LuSc2N3 (space group Immm) (+2.4% uniaxial strain along [001]) was studied in DFT-PBE, where its largest N–ligand distance in the first coordination shell equals 2.365 Å and its ⟨ε_⊥⟩ equals -0.417 %.
Nb3Ta3CN5 (space group Cm, no. 8) (biaxially strained by +1.6% in the (001) plane) was studied in DFT-PBEsol, where its largest N–ligand distance in the first coordination shell equals 2.249 Å and its strain perpendicular to the (001) plane equals -1.030 %.